Computed values

r2SCAN+rVV10 run on non-crystalline SiO₂ carrying 4.1 OH per nm² of surface, surface O atom (bonded to H and Si, and to Si of the adsorbate; donating an H bond to O; 0.1 Å below the adsorbate-free surface's top heavy atom) beside intact adsorbed SiCl2, surface coverage 0.69 nm⁻² (remark: one small patch, and a learned potential made the glass; the surface is metastable, as it has a lower form; at best metastable, as a reacted form is lower) finished: bond length O-H = 1.05 Å, bond length O-Si = 1.65 Å, bond length O-Si (to the adsorbate) = 1.91 Å, hydrogen-bond length from H to its acceptor (donated to O) = 1.41 Å